bare (-111) surface of monoclinic HfO<sub>2</sub>, C atom (bonded to 3 H and Al; C-Al 1.96 Å) of intact adsorbed AlMe3, coverage 0.76 × 10¹⁴ cm⁻² / r2SCAN on r2SCAN+rVV10 geometries / ground-state QTAIM charge of C: -0.67 e / Bader atomic charge q(C) in the core-hole final state, hole charge counted: -1.34 e / Bader electron gain ΔN of the adsorbate in response to core ionization (overestimates the transferred charge): 0.10
(0001) face of wurtzite-structure ZnO after hydroxylation, carrying 5.6 OH bridges per nm², C atom (bonded to H and 2 C; one of 3 alike) of intact adsorbed pyridine, coverage 0.92 × 10¹⁴ cm⁻² / r2SCAN on r2SCAN+rVV10 geometries (remark: the slab has an unscreened polarization field; a bond of the surface opens) / ground-state QTAIM charge of C: 0.00 e / peak-to-peak variation of the initial-state carbon 1s shift among like atoms: 0.32 eV